Calculated properties

* clean (111) facet of Cu, reaction EtOH → OEt* + H* (by O-H scission; EtOH = ethanol), 0.88 nm² of surface per supercell: rev-vdW-DF2//r2SCAN+rVV10 (remark: not checked against measurements) energy of the adsorbed products relative to the separated reactants, with surface annealing -0.47 eV
* hexagonal SrNi2Ge (strontium nickel germanide) (space group P63/mmc, No. 194): r2SCAN + spin-orbit coupling (remark: not checked against measurements) square of the intraband plasma energy along the a axis 41.0 eV², cc component of the squared intraband plasma frequency, (ħω_p,cc)² 2.63 eV²
* hexagonal cobalt metal (space group P63/mmc, No. 194), cleavage fracture on a (0001) plane decorated with Si_Co substitutional defects, Si coverage 4.78 atoms nm⁻² or 1 per 4 primitive 1×1 cells, no net cell charge, cleavage through a 1.98 Å interlayer gap: DFT-PBEsol (remark: not checked against measurements) change in work of separation per Si solute atom vs. the undoped crystal, without surface relaxation -0.54 eV, peak tensile stress in unrelaxed cleavage 34.5 GPa, relative change in peak traction with respect to the pure crystal -4.9 %
* hexagonal ZrOsGe (zirconium osmium germanide) (space group P-62m, No. 189), r2SCAN-relaxed structure: HSE06 + Boltzmann transport with a constant mean free path (remark: the same calculation in r2SCAN missed its lab check; so anisotropic that a polycrystal's value can lie far from the mean) apparent carrier conc. n_Hall at 295 K (from magnitude of avg. R_H) 0.836 ×10²² cm⁻³, Hall mobility μ_H at 295 K per nanometer of mean free path 4.59 cm² V⁻¹ s⁻¹
* P21/c Hf0.5Zr0.5O2 co-doped with 3.12% Gd on the cation sublattice and 1.56% F on the anion sublattice, unstressed, disorder represented by a single Zr16Hf15GdO63F quasirandom cell: DFT-PBEsol tr(ε^S)/3 (static, relative) 19.3, smallest eigenvalue of the static ε_r tensor at zero strain change 15.9, ε_2^S (static, ε_1^S ≤ ε_2^S ≤ ε_3^S, principal values) 20.2, largest principal static dielectric constant at fixed strain 21.9
* tetragonal SrAuSi3 (strontium gold silicide) (space group I4mm, No. 107), r2SCAN-relaxed structure: DFT-PBEsol v_F (Fermi-surface average) 9.27 ×10⁵ m/s
* tetragonal NaSn5 intermetallic (space group P-421m, No. 113), r2SCAN-relaxed structure: LAK ρ₀λ product along a (constant mean free path approximation) 21.9 ×10⁻¹⁶ Ω m², (ρ₀λ)_c, constant mean free path 582 ×10⁻¹⁶ Ω m², ρλ (constant λ, from direction-averaged σ) 32.3 ×10⁻¹⁶ Ω m²
* additional Sr atom in F-doped silica glass (SiOF) with 7% F, defect charge +2, E_F at mid-gap, mean over cells (lowest-energy site in each): DD-PBE0 on r2SCAN geometries (remark: not checked against measurements; the glass is a bond-switching model) solution energy relative to an isolated Sr atom -5.16 eV
* H-passivated Si(100)-2×1 with each dimer atom bonded to one H, bis(ethylcyclopentadienyl)ruthenium adsorbed on a full inhibitor layer of butylphosphonic acid (bound by BuPO3H2 + H* → PC4H10O3* + H2; 5.1 per nm²), 1.18 nm² of surface per supercell: r2SCAN+rVV10 closest approach of the molecule's Ru to any inhibitor H atom 3.18 Å, precursor Ru height above the top non-hydrogen atom of the undisturbed layer 3.1 Å
* the gas-phase dissociative electron attachment e⁻ + MgMe(OH) → MgMe + OH⁻: B2GP-PLYP-D3(BJ)//ωB97X-D3(BJ) (remark: not checked against measurements) thermochemical onset at 0 K 2.98 eV
* the reaction CCCHO* + O* → CCCO* + OH* on Rh(211): r2SCAN+rVV10//rev-vdW-DF2 (remark: the same calculation in rev-vdW-DF2 missed its lab check; the slab's lower magnetic state isn't used) E_TS − E_IS, with the reactants adsorbed separately as the initial state 1.21 eV
* bare NiSi (010) substrate (Pnma axes, b < a, c), C atom (bonded to 2 O, and to Si of the surface) of intact adsorbed CO2, adsorption density 0.89 nm⁻²: r2SCAN ΔSCF on r2SCAN+rVV10 geometries (remark: not checked against measurements; the thin slab distorts; the surface is metastable, as it has a lower form) E_B(C 1s) + Φ(adsorbate-free surface) − E_B(C 1s of C bonded to 2 O in gas-phase CO2) -6.33 eV, carbon 1s chemical shift (initial-state part, relative to carbon bonded to 2 O in CO2 vapour, after adding the work function of the surface without adsorbates) -1.45 eV, screening contribution ΔE_scr to the C 1s XPS shift from C with 2 O nearest neighbours in CO2 vapour, after adding the surface's pre-adsorption work function -4.88 eV
* reaction Ni(tmeda)Cl2* + Si* → Ni(tmeda)Cl* + SiCl* on Si-terminated NiSi2(111), tmeda: tetramethylethylenediamine: rev-vdW-DF2 (remark: further bonds break past the saddle) r(Ni···Cl) of the scissile bond in the transition structure 2.39 Å, d(Cl–Si) at the transition state for the incipient bond 2.28 Å, modulus of the imaginary harmonic frequency of the transition structure on a rigid slab 41 cm-1, transition-state net Bader charge of the adsorbate -0.10 e, zero-point vibrational energy correction to the forward reaction barrier -0.02 eV
* α-quartz SiO2 (space group P3221), P on Si's site, net spin 0 μB at charge +1 and 1 μB at charge 0: HISS (remark: one charge is never the lowest (negative U); this method missed its lab check) charge-state transition level (+1/0) referenced to the VBM 7.30 eV, charge-state transition level (+1/0) under the CBM 1.68 eV
* gaseous ZrMeCl, name: chloro(methyl)zirconium: B2GP-PLYP-D3(BJ)//ωB97X-D3(BJ) (remark: the singlet is spin-contaminated, so the true gap may differ much; a ground state's spin is unsure) electronic energy difference (singlet minus triplet) 0.09 eV
* beta-trisilicon tetranitride, vacancy–hydrogen defect pair (V(N)–H(i)), charge -1, spin 1/2, on the N site with 3 Si at a mean 1.74 Å, about C1 symmetry, nucleus: N with 3 Si at 1.71 to 1.77 Å, 3.91 Å from the atom with the most spin: DFT-HSE06 (remark: this charge is never the stable one) a_iso(¹⁴N) 24.5 MHz, ¹⁴N dipolar HFCC A_dip (A∥ = A_iso + 2A_dip) 1.91 MHz, ¹⁴N nuclear quadrupole coupling constant -2.49 MHz, asymmetry parameter η 0.16, N↑ − N↓ in the atom's Voronoi cell 0.042 electrons, integrated s spin density inside the atomic PAW sphere 0.008 electrons
* germanium (100)-(2×1) surface passivated with one OH and one H per dimer, OH groups in a line on one side of the dimer row, reaction O-H* + SiH3(NiPr2) → O-SiH3* + HNiPr2 (first ligand exchange), slab model with a 1.28 nm² lateral cell: rev-vdW-DF2//r2SCAN+rVV10 (remark: not checked against measurements) adsorption energy prior to reaction, negative for binding -0.69 eV, reaction energy from separated reactants to separated products -0.66 eV, best-site reaction energy including product desorption, from separated reactants to separated products (best of the sites found) -0.71 eV
* the aqueous equilibrium [As(OH)3] + C3H4O4 ⇌ [As(C3H3O4)(OH)2] + H2O, ligand, in any protonation state: malonate: LC-ωPBE-D3(BJ)/SMD//B3LYP-D4 with no outer waters (remark: not checked against measurements, and ωB97M-V/SMD's mean absolute error on binding constants is 8.1 log units) log10 equilibrium constant (25 °C) -1.4
* gaseous Cu(dmap)⁺, doublet, cation of: (1-dimethylamino-2-propoxo)copper: ωB97X-D3(BJ) Cu Hirshfeld charge 0.73 e, Hirshfeld charge on the 1-dimethylamino-2-propoxo ligand 0.26 e, Cu Hirshfeld spin population 0.44, Hirshfeld spin population on the 1-dimethylamino-2-propoxo ligand 0.56
* gaseous InCl2(OH2), name: aquadichloroindium: ωB97X-D3(BJ) In–Cl distance (center to ligand) 2.369 Å, In–O distance 2.384 Å, Cl–In–Cl valence angle 115 °, Cl–In–O interatomic angle 86 °
* perovskite cell of 4 SrTiO3 units with 1 of its titanium atoms replaced by hafnium, P1 film in (110) orientation, strained -2% along both in-plane directions, a ≤ b in the pseudocubic basis: r2SCAN+rVV10 (remark: not checked against measurements; for one orientation of the dopants) length of lattice vector a 3.933 Å, cell length b 3.942 Å, c-axis lattice constant 3.867 Å, cell volume divided by the number of formula units 59.91 Å^3, ⟨B–X–B⟩ angle (B = octahedral cation, X = bridging anion) 165.6 °, maximum absolute deviation of the lattice angles α, β, γ from 90° 2.0 °
* a free-standing (010) film of 5 cation layers cut from polar orthorhombic (Pca21) HfO2, polar axis c, bare: r2SCAN+rVV10 (remark: not checked against measurements; it may have no barrier to the lower form; only metastable) surface stress along the 5.04 Å cell edge (tensile positive) 0.18 N/m, surface stress perpendicular to the 5.04 Å cell edge (tensile positive) 4.24 N/m, magnitude of the surface shear stress along the 5.04 Å cell edge 3.56 N/m
* inward diffusion of B at the Al-terminated Al3Ta(110) surface, 1.4 B atoms/nm², from its most stable site on the surface to that up to 2.15 Å deep: RPBE on rescaled rev-vdW-DF2 geometries (remark: not checked against measurements; a lower route may have been missed; the saddle leads to a state with a displaced host atom) overall activation energy (no ZPE) 0.51 eV
* O-precovered Ru(0001) (0.25 ML, hcp sites, 2×2), C atom (bonded to H, O and 2 C) of intact adsorbed iPrOH, adsorption density 0.99 nm⁻²: RPBE ΔSCF on r2SCAN+rVV10 geometries binding energy E_b of the carbon 1s level with respect to the Fermi energy after calibration to one experimental line 286.43 eV